DFT results

Compound & Case & Functional & Remark & Formation energy at the electrode's Fermi level (against fcc Al and N2 molecules) [eV] \\
\hline
Al on N's site in a stack of amorphous HfO₂ between TiN(111) electrodes with 5.2 more O per nm² & electrode termination layer at interface 1, number of Ti neighbours = 6, sheet density 8.6×10¹³/cm² & LAK & one site in one model; the defect moves or rebonds away from this site; includes a wider rearrangement of the stack; not checked against measurements & 6.03 \\